Simulation summary

With PBE0@PBE, we obtain for zinc-blende AlP (F-43m) a calculated electronic band gap of 2.99 eV. Experimentally, it has a band gap of 2.45 eV (300 K). With Stillinger-Weber (force field), we obtain for Cd3 S5 Se3 Zn5 (#8) (remark: without LO-TO splitting) a highest Γ-point phonon frequency of 440 cm^-1. Calculations on Cd3 S2 Se1 (#156) with DFT (PBEsol) yield a mean atomic volume of 25.9 Å^3/atom. Calculations on Al1 Ga3 N4 (#8) ((001) plane strained biaxially by +2%) with DFT (PBE) yield a mean atomic volume of 11.8 Å^3/atom. Calculations on Fe4 Ni1 (#69) with DFT-LDA yield an electronic density of states near the Fermi level (within about 0.2 eV) of 1.141 states/eV per atom, a spin polarization P close to the Fermi level of 11.32 % and a highest spin moment of any atom of 2.039 μ_B. With DFT (r2SCAN), we obtain for C1 P2 Th1 (#166) (at the lattice parameters of ThB$_{2}$C) a mean nearest-neighbor separation of 1.787 angstrom and a mean radius of the first coordination shell around the phosphorus site of 1.513 angstrom. Calculations on Ge2 In1 S5 Sb1 (#156) with r2SCAN+rVV10 yield an elastic stiffness coefficient c$_{44}$ of 18.82 GPa and a Poisson's ratio (Voigt–Reuss–Hill average) of 0.291. With MACE-MPA-0 (machine-learned potential), we obtain for N4 Nb1 Zr3 (#74) a ΔE$_{f}$ of -1.55 eV per atom. With DFT (PBEsol), we obtain for Ge2 Ti1 Zr1 (#51) (strained +1.5% in shear between [010] and [001]) an electronic density of states near the Fermi level (within about 0.2 eV) of 0.494 states/eV per atom, an energy relative to the unstrained structure of 0.487 meV per atom and a shear stress σ$_{s}$ of 0.515 GPa. Calculations on Ge2ZrSiO6 (Amm2) with DFT (r2SCAN) yield a m$_{e}$* of 0.48 mₑ. With PBE+D3(BJ), we obtain for Ba2 La1 Nb1 O6 (#12) a bulk modulus K of 124 GPa. Calculations on Al1 Cl3 (#12) ((001) plane strained biaxially by -1.5%) with HSE06@PBE yield a calculated min. direct gap of 6.667 eV.